Calculated properties

Task: estimate the B3LYP-D4/C-PCM with no outer waters result for aqueous [RuI(H2O)5]⁺ (octahedral, singlet).
Answer: highest harmonic wavenumber 3804 cm-1

Q: What does harmonic transition-state theory on rev-vdW-DF2 give for the surface reaction Ru(CH₃)Cl(CO)₃* + H* ⟶ RuCl(CO)₃* + CH₄* on the Al/Ru-terminated RuAl(110) slab (remark: this method missed its lab check on barriers; a much lower path may exist)?
A: The log10 of the forward rate constant in s⁻¹ (200 °C, per site at unit coverages) is -4.6, the log10 of the forward rate constant in s⁻¹ (300 °C, per site at unit coverages) is -1.3, the log10 of the forward rate constant in s⁻¹ (400 °C, per site at unit coverages) is 1.1 and the log10 of the backward rate constant in s⁻¹ (300 °C, per site at unit coverages) is -2.0.

Q: What does r²SCAN give for WC (No. 187) (WC structure, under uniaxial tensile stress along [21̄1̄3]) (remark: past the first instability in r2SCAN)?
A: The true tensile stress (at 15% tensile strain) is 59.7 GPa, the true tensile stress (at 17.5% tensile strain) is 60.3 GPa and the true tensile stress (at 20% tensile strain) is 58.6 GPa.

Q: What does optB88-vdW//rev-vdW-DF2 give for Al(iPr-amd)(CH₃)₂* → Al(CH₃)₂* + iPr-amd* on Ni₂Al₃(101̄1) (Al-terminated) (iPr-amd: N,N'-diisopropylacetamidinate) (remark: this method puts whole depositions too far uphill)?
A: The reaction energy (each species adsorbed separately) is -0.17 eV.

Task: estimate the HISS + transition-state theory with a kT/h prefactor result for a C dangling bond (backed by three Si, a C adatom on the hollow site) near the interface of SiO2 on the polar faces of 4H-SiC (model 3) (0.5 Å into the amorphous SiO2 from interface 1, the Si face, (0001), of 4H-SiC against SiO2, total charge 0, reaction: C-H → H in one of that atom's back bonds) (remark: one path at one site in one model; the same calculation in HSE06 missed its lab check).
Answer: log10 of the zero-point-corrected forward rate per second (at 125 °C) -41.2, log10 of the zero-point-corrected forward rate per second (at 400 °C) -18.9, log10 of the zero-point-corrected reverse rate per second (at 125 °C) 9.3 and log10 of the zero-point-corrected reverse rate per second (at 400 °C) 11.0

Q: What does PBEsol on r²SCAN+rVV10 geometries give for a free-standing (111) film of 5 cation layers cut from non-polar orthorhombic (Pbcn) HfO2 (indexed on a 4.9 × 5.7 × 5.2 Å cell, with 1 HF taken up on each face per 48 Å² cell) (remark: not checked against measurements; it may have no barrier to the lower form; only metastable)?
A: The surface energy (mean of both faces, relative to the crystal and free HF at 0 K) is 0.56 J/m² and the energy relative to the bulk monoclinic (P21/c) phase and free HF at 0 K is 302.0 meV per cation.

Task: estimate the r²SCAN (VASP) result for Ir substituting for Au at the (111) coherent twin boundary in Au (No. 225) (remark: not checked against measurements).
Answer: segregation energy (on the site nearest the fault plane, negative if bound) 0.064 eV and segregation energy (on the lowest site near the fault, negative if bound) 0.043 eV

Q: What does r²SCAN+rVV10 give for polar Pca2₁ Hf₀.₅Zr₀.₅O₂ with anion-site N at 3.12% and charge-compensating O vacancies at 1.56% of the O sites ((111) thin film under +2% biaxial strain, one quasirandom Hf₁₆Zr₁₆O₆₁N₂ supercell)?
A: The mean Born effective charge of Hf is 5.21 e, the mean Born effective charge of Zr is 5.26 e, the mean Born effective charge of O is -2.65 e and the mean Born effective charge of N is -3.10 e.

Q: What does r²SCAN give for an added fluorine atom in amorphous Al₆₀Ti₄₀ (in one cell, at the highest saddle of the easiest endless path, with nearby atoms Al 1.84, Ti 2.12, Al 2.20 Å away, without zero-point energy) (remark: not checked against measurements; for H in metallic glasses such barriers are mostly above the measured ones; a learned potential made the glass)?
A: The activation energy of permeation (per atom, from F2 gas) is -2.35 eV and the activation energy of diffusion is 1.40 eV.

Q: What does LAK on r²SCAN geometries give for an O atom (bonded to 1 In and 3 Zn; 3.19 Å from the defect) at an O vacancy holding one H (charge +1; as H on metal; the missing O was bonded to 3 In and 1 Zn; nearest metals Zn at 1.8 Å, In at 2.2 Å, In at 2.3 Å, In at 2.8 Å and In at 2.9 Å) in amorphous In-Zn oxide (In:Zn = 1:1) (remark: such values missed their lab check; a learned potential made the glass)?
A: The quadrupole coupling C_Q of ¹⁷O is -1.23 MHz.

Task: estimate the harmonic transition-state theory on rev-vdW-DF2 result for the decomposition of *SiH(CH₃)₃ to *SiH(CH₃)₂ and *CH₃ on N(CH₃)₂-modified Mo(110) (N(CH₃)₂ coverage 4.5 nm⁻²) (surface cell area 1.12 nm²) (remark: this method missed its lab check on clean surfaces' barriers; the layer rearranges into a higher form than its reference, and a lower one may exist; the barrier may be too low, as DFT didn't follow the whole path; may be too fast, as any rise to the separated fragments isn't counted).
Answer: log10 of the forward rate constant in s⁻¹ (200 °C) -7.9, log10 of the forward rate constant in s⁻¹ (300 °C) -4.4, log10 of the forward rate constant in s⁻¹ (400 °C) -2.0 and log10 of the reaction probability per collision from the gas (300 °C, if the layer doesn't block it) -17.5

Task: estimate the TASK on r²SCAN geometries result for α-phase Ga₂O₃ (R-3c) where Sb occupies 1.56% of the Ga sites, dopant density 6.5 × 10²⁰ cm⁻³ (non-SOC calculation, ordered array of neutral impurities, host at its undoped r2SCAN lattice constants) (remark: not checked against measurements).
Answer: shift on doping of the lowest level into which the conduction band edge splits -1.808 eV, spectral weight of the lowest level into which the conduction band edge splits 13 %, shift on doping of the second-lowest level into which the conduction band edge splits 0.173 eV and spectral weight of the second-lowest level into which the conduction band edge splits 87 %

Task: estimate the HSE06 on r²SCAN+rVV10 geometries result for wurtzite GaN with 8.33% Mg and 8.33% Si on the cation sublattice (uniform switching path through layered-hexagonal, (0001) film, ε_biax = +2%, one quasirandom Ga₄₀Mg₄Si₄N₄₈ cell).
Answer: calculated band gap (at the transition state) 2.90 eV

Q: What does binary-encounter-Bethe (BEB) theory on G0W0 levels//ωB97X-D3(BJ) give for gaseous SiH(NEt2)2 (name: bis(diethylamido)hydridosilicon) (remark: not checked against measurements)?
A: The electron-impact ionization rate coefficient (Maxwellian electrons, kT = 2 eV) is 1.3e-15 m³/s, the electron-impact ionization rate coefficient (Maxwellian electrons, kT = 3 eV) is 8.3e-15 m³/s, the electron-impact ionization rate coefficient (Maxwellian electrons, kT = 5 eV) is 4.8e-14 m³/s and the electron-impact ionization rate coefficient (Maxwellian electrons, kT = 10 eV) is 2.4e-13 m³/s.

Q: What does PBEsol on r²SCAN geometries give for a Geᵢ center in TiC (No. 225) (remark: not checked against measurements; it pushes an atom of C off its site)?
A: The solution energy (against bulk Ge) is 5.80 eV.

Q: What does LDA on r²SCAN+rVV10 geometries give for (111)-oriented polar orthorhombic HfO₂ (space group Pca2_1) between short-circuited (0001)-oriented ruthenium electrodes (6 cation planes thick, hcp Ru strained to fit the film, abrupt single-domain model, polarization counted from cubic fluorite, with 1/2 O removed and 1/2 N added for each outermost cation at its top interface, polarized away from the top interface) (remark: not checked against measurements)?
A: The out-of-plane electric field in the film (negative if it opposes the polarization) is 1.8 MV/cm.

Task: estimate the RPBE result for Pt diffusion along the coincidence interface of Cu(111) with Ti-terminated TiN(111) (matched at 4:3 surface cells, rotated by 30°, TiN strained by -2.4% and -2.4%) (remark: the same calculation in r2SCAN missed its lab check; an idealized interface).
Answer: energy of the substitutional Pt above the most stable state of Pt there 0.00 eV and energy of the pair of substitutional Pt and a vacancy on Cu sites above the most stable state of Pt there 0.81 eV

Q: What does HSE06 ΔSCF give for an O atom (bonded to 1 Si at 1.64 Å and 2 Zr at 2.08 to 2.75 Å; 3.5 Å from the defect's centre; 0.9 Å into the amorphous SiO2 from the interface) at interstitial H (charge +1; 2.0 Å into the amorphous SiO2 from the interface) in a stack of non-crystalline ZrO₂ layer over a non-crystalline SiO₂ underlayer (remark: atoms' shifts narrowly missed their lab check; one small model of the interface)?
A: The core-level O 1s binding-energy shift (relative to the same atom without the defect) is 0.24 eV.

Q: What does r²SCAN+rVV10 give for the band of the Si-O stretch of OH bonded to Si (the lower in wavenumber of 2 such; 3 modes per cell) at the reacting site after the step Ge-O-H* + HfCl4 → Ge-O-HfCl3* + HCl (earlier: GeCl4 binds at O-H and loses Cl as HCl, then H2O replaces the grafted group's Cl with OH, releasing HCl (three times)) on α-cristobalite SiO2(101) with 4.9 single silanols per nm² (1.6 nm² cell) (remark: not checked against measurements; the product may have lower forms)?
A: The infrared intensity (per cell, field normal to the surface) is 230 km/mol.

Task: estimate the r²SCAN result for a Ga atom (bonded to 5 O; 2.96 Å from the defect) at interstitial H (charge -1; as H on metal; nearest metals Ga at 1.6 Å, Ga at 2.8 Å, Ga at 2.9 Å, Ga at 3.0 Å and Ga at 3.2 Å) in Ga₂O₃ in the amorphous state (remark: such values missed their lab check; a learned potential made the glass; usually not the lowest form at this charge).
Answer: quadrupole coupling C_Q of ⁷¹Ga -14.7 MHz and field-gradient asymmetry η 0.75

Task: estimate the r²SCAN on HSE06 geometries result for the Te_Si–S_Si complex in diamond cubic Si (No. 227) (charge +1, spin 1/2, about Cs symmetry, nucleus: Te with 3 Si at 2.56 to 2.57 Å, part of the defect, 4.04 Å from the atom with the most spin) (remark: probably depends on the cell's size; sensitive to the k-mesh).
Answer: net spin on the atom (in its Voronoi cell) 0.011 electrons

Q: What does LAK with a full core hole on r²SCAN geometries give for an O atom (of a hydroxyl; neighbours Zn at 2.01 Å (which has 4 O), Zn at 2.03 Å (4 O), In at 2.19 Å (6 O); H at 1.004 Å; 1.0 Å from the defect) at interstitial H (charge +1; as a hydroxyl; nearest metals Zn at 2.4 Å, Zn at 2.4 Å, In at 2.6 Å, Zn at 2.7 Å and In at 2.9 Å) in amorphous phase of InGaZnO₄ (3 K/ps quench) (remark: such values missed their lab check; a learned potential made the glass)?
A: The shift of the onset of the O K-edge absorption (relative to the same atom without the defect) is 1.57 eV and the shift of the centroid of the O K-edge absorption (relative to the same atom without the defect) is 0.93 eV.

Q: What does rev-vdW-DF2 give for the band of the antisymmetric deformation of CH3 bonded to N (the higher in wavenumber of 2 such; 2 modes per cell) at the reacting site after the step SiMe3(NMe2) → SiMe3* + NMe2* on clean Cu(111) (cell area 0.9 nm²) (remark: not checked against measurements; the product may have lower forms)?
A: The infrared intensity (per cell, field normal to the surface) is 2.4 km/mol.

Task: estimate the HSE result for a Pd_Zr center in monoclinic ZrO₂ (No. 14) (charge +1, spin 1/2, about C1 symmetry, nucleus: O with 1 Pd at 2.00 Å and 2 Zr at 2.36 to 2.39 Å, with the most spin) (remark: a lower, rearranged state exists).
Answer: net p spin on the atom (in its PAW sphere) 0.706 electrons

Task: estimate the r²SCAN result for an O atom (bonded to 3 In and 1 Zn; 3.34 Å from the defect) at interstitial H (charge -1; as a hydroxyl; nearest metals Zn at 2.4 Å, Zn at 2.4 Å, In at 2.6 Å, In at 2.7 Å and Zn at 2.7 Å) in amorphous indium zinc oxide with an atomic In:Zn ratio of 1:2 (remark: not checked against measurements; a learned potential made the glass; it may ionize in a larger cell; metals trap two of the electrons, and in HSE06 such forms are almost never as stable as charge +1; includes a lasting rearrangement of the glass; without the cell's charged background, about 0.2 eV higher per unit of positive charge; with the core hole its sign may differ).
Answer: initial-state O 1s binding-energy shift (relative to its element's mean in the defect-free film) 0.02 eV and initial-state O 1s binding-energy shift (relative to the same atom without the defect) 0.34 eV

Task: estimate the RPBE at r²SCAN's lattice result for the N_O–F_O complex in cubic Sc₂O₃ (No. 206) (charge 0, C1 symmetry, local vibrational mode: the only one, mainly a stretch of Sc-N) (remark: its lab check passed, but had no case like this; may lie within the host's longitudinal optical band).
Answer: harmonic wavenumber 728 cm-1

Task: estimate the ωB97M-V/C-PCM//B3LYP-D4 result for Si–Si bond cleavage in the SiGe cluster model Si(OH)₃-Si(GeH₃)₃ by HF₂⁻ in aqueous solution (associative pathway, 3 additional explicit waters, etchant concentration 1 mol/L) (remark: this method missed its lab check).
Answer: Gibbs energy of the reactant complex relative to the separated reactants (25 °C) 14.4 kJ/mol, Gibbs energy of the first transition state relative to the separated reactants (Si-F forms, 25 °C) 51.7 kJ/mol, Gibbs energy of the first intermediate relative to the separated reactants (adduct, 25 °C) 25.1 kJ/mol, Gibbs energy of the second intermediate relative to the separated reactants (with the bond broken and a new group on the center, 25 °C) 3.8 kJ/mol, Gibbs energy of the third transition state relative to the separated reactants (2 H transfers, 25 °C) 25.5 kJ/mol and Gibbs energy of the product complex relative to the separated reactants (25 °C) -79.1 kJ/mol

Task: estimate the binary-encounter-Bethe (BEB) theory on Hartree-Fock orbitals with an ωB97M-V threshold result for gaseous FeCl(CO) (name: carbonylchloroiron) (remark: not checked against measurements).
Answer: total electron-impact ionization cross section at 12 eV 0.294 Å² and total electron-impact ionization cross section at 15 eV 1.26 Å²

Q: What does ωB97M-V//ωB97X-D3(BJ) give for the gas-phase dissociation NbCl5(thf)⁺ → NbCl5⁺ + THF (thf: tetrahydrofuran) (remark: not checked against measurements)?
A: The dissociation energy at 0 K is 1.81 eV.

Q: What does PBEsol on r²SCAN geometries give for Li migration by the vacancy mechanism in V2N (P-31m) (on V's site, paired with a vacancy of V) (remark: the same calculation in r2SCAN missed its lab check; a structure wasn't relaxed in its final electronic state)?
A: The activation energy of diffusion at a fixed vacancy concentration is 2.58 eV.

Task: estimate the optB88-vdW//rev-vdW-DF2 result for Cl transfer to the surface (SiHCl₃* → SiHCl₂* + Cl*) on the Si-terminated (112) slab of tetragonal MoSi₂ with a preadsorbed I layer of 5.6 atoms nm⁻² (surface cell area 1.24 nm²) (remark: the same calculation in rev-vdW-DF2 missed its lab check on clean surfaces' barriers; the barrier may be too high, as the path starts above the reactants' lowest state; the surface itself rearranges; the layer rearranges into a higher form than its reference, and a lower one may exist; the search may have missed a lower arrangement of the layer).
Answer: energy of the transition state relative to the gas-phase reactant 1.27 eV

Q: What does RPBE//r²SCAN+rVV10 give for the etch step (*AsH)(*Br)2GaBr → the surface without it + GaBr3(g) (GaBr3 leaving; once the site has reacted with 3 HBr) on clean GaAs(110) surface (1.35 nm² surface cell) (remark: not checked against measurements; no saddle was found)?
A: The activation barrier is 0.18 eV.